r²SCAN predicts that Ga₄In₂AuAgLa₂ (C2, No. 5) (biaxial ε∥ = -0.8%, (001) plane) has a d_max from Au to its first coordination shell of 2.697 Å and a perpendicular strain ε⊥ along the (001) normal of 0.647 %.
r²SCAN predicts that Ga₂AuCu₃Ca₄ (Cm, No. 8) (biaxial ε∥ = +1%, (001) plane) has a d_max from Au to its first coordination shell of 3.140 Å and a perpendicular strain ε⊥ along the (001) normal of -0.460 %.
HSE06+D3 predicts that gold monosulfide (C2/m, No. 12) (biaxial ε∥ = -0.75%, (100) plane) has a d_max from Au to its first coordination shell of 2.349 Å and a perpendicular strain ε⊥ along the (100) normal of 0.970 %.
r²SCAN predicts that Sn₈AuAg (C222, No. 21) (biaxial ε∥ = -1%, (100) plane) has a d_max from Au to its first coordination shell of 2.895 Å and a perpendicular strain ε⊥ along the (100) normal of 1.038 %.
GGA-PBEsol gives AuAsTe4 (C2/m) (-0.75% uniaxial strain along [100]) a d_max from Au to its first coordination shell of 2.842 Å and an average Poisson strain of 0.300 %.
r²SCAN gives Au₅Pt (Cmmm, No. 65) (biaxial ε∥ = -1.2%, (100) plane) a d_max from Au to its first coordination shell of 2.944 Å and a perpendicular strain ε⊥ along the (100) normal of 1.842 %.
HSE gives AuRb₂Cl (Cmcm, No. 63) (uniaxial strain ε = +2.4% along [010]) a d_max from Au to its first coordination shell of 2.997 Å and an average Poisson strain of -0.500 %.
r²SCAN predicts that SnAuPd₄ (C2/m, No. 12) (uniaxial strain ε = +1.5% along [001]) has a d_max from Au to its first coordination shell of 2.950 Å and an average Poisson strain of -0.564 %.